Within Boltzmann transport at a constant relaxation time (r2SCAN's bands fitted to HSE06's, with spin-orbit coupling), tetragonal Li2PdH4 (No. 139) is found to have a (S²σ)_max for electron doping (CRTA, τ = 10 fs, T = 600 K) of 14.5 μW/(cm K²), a best-axis power factor S²σ at optimal electron doping at 600 K for a relaxation time of 10 fs of 16.8 μW/(cm K²), a p-type PF_max (600 K, τ = 10 fs) of 44.4 μW/(cm K²), a (S²σ)_max for hole doping along the highest-PF axis (CRTA, τ = 10 fs, T = 600 K) of 79.8 μW/(cm K²), a hole transport effective mass at 600 K and a carrier density of 10²¹ cm⁻³ of 1.48 m0 and a S (p-type, 10²¹ cm⁻³, 600 K, constant τ) of 153 uV/K.

tetragonal MgZnGe (No. 129) was studied in DFT-r2SCAN, where its D_calc equals 5.01 g/cm³, its cohesion energy equals 2.47 eV per atom and its DOS at EF equals 0.222 per eV per atom.

rhombohedral SrCdGe2O6 (No. 146) was studied in DFT-r2SCAN, where its hole effective mass in the heaviest direction equals 10.75 m0, its splitting between the top two valence bands at the VBM equals 0.30 eV, its closest approach in energy of the next band to the lowest conduction band in the vicinity of the CBM equals 3.89 eV and its minimum splitting between the top two valence bands near the VBM equals 0.04 eV.

monoclinic RbAs2F7 (No. 5) was studied in DFT-r2SCAN, where its magnetic moment equals 0.00 μB/atom.

rhombohedral Cu2HfBr6 (No. 148) was studied in DFT-HSE06, where its theoretical minimum vertical gap between the valence and conduction bands equals 3.31 eV.

Within r2SCAN+rVV10, monoclinic HgCdCr2O8 (No. 12) is found to have a ΔHf of -1.54 eV per atom.

cubic ScRhSb (No. 216) was studied in anisotropic Eliashberg theory in PBEsol, where its Tc (aniso. Eliashberg) equals 0.5 K.

trigonal BaN2 (No. 152) was studied in DFT-r2SCAN, where its maximum local moment m_max equals 0.21 μ_B, its saturation magnetic polarisation Js equals 0.00 T, its spin polarization ratio at the Fermi energy (absolute value) equals 0.0 % and its magnetic energy difference ΔE = E_other − EFM (lowest-energy other order) equals -33 meV per magnetic atom.